* 2H-MoSe2 (P63/mmc) with Re on 12.5% of the Mo sites (2.0×10²¹ cm⁻³), bulk layered crystal, periodic array of neutral dopants, at the undoped r2SCAN+rVV10 lattice, no spin-orbit coupling: LAK on r²SCAN+rVV10 geometries (remark: not checked against measurements; the band is ill-defined at some k-points) doped-to-undoped band velocity ratio at the Fermi surface, corrected for supercell band folding 1.05, unfolded spectral weight at the Fermi wave vector k$_F$ 90 %, fraction of the band's weight on rhenium at the Fermi surface 18 %, wavefunction weight of the undoped band on the replaced atom at k$_F$ 9.9 %